compound; system; functional; remark; result
diamond cubic Si; Ni-S pair (Niᵢ–S_Si), charge +1, spin 1/2, about C1 symmetry, nucleus: Ni with 1 S at 2.22 Å and 5 Si at 2.28 to 2.57 Å, part of the defect and with the most spin; PBEsol on HSE06 geometries; not checked against measurements; nuclear quadrupole coupling constant e²qQ/h of ⁶¹Ni -8.17 MHz
sapphire (Al₂O₃); Ni interstitial, charge +3, spin 1/2, about Ci symmetry, nucleus: Ni with 6 O at 1.85 to 1.98 Å and 2 Al at 2.27 to 2.28 Å, part of the defect and with the most spin; DD-PBE0 on HSE06 geometries; not checked against measurements; nuclear quadrupole coupling constant e²qQ/h of ⁶¹Ni -50.6 MHz
rutile SnO₂; Ni atom occupying a Sn lattice site, charge +1, spin 1/2, about C2v symmetry, nucleus: Ni with 6 O at 1.85 to 1.93 Å, part of the defect, 1.93 Å from the atom with the most spin; PBEsol on HSE06 geometries; not checked against measurements; nuclear quadrupole coupling constant e²qQ/h of ⁶¹Ni -1.60 MHz
diamond (C); substitutional Ni, charge 0, spin 1, about C3v symmetry, nucleus: Ni with 4 C at 1.76 to 1.77 Å, part of the defect and with the most spin; HSE; not checked against measurements; "nuclear quadrupole coupling constant e²qQ/h of ⁶¹Ni 81.1 MHz; asymmetry of the EFG tensor 0.00"